DFT results

vdW-DF-cx run on BaAgAuF12 [Pmm2] (remark: doubtful: the gap is so narrow that the bands may be inverted) finished: electron effective mass = 0.82 m₀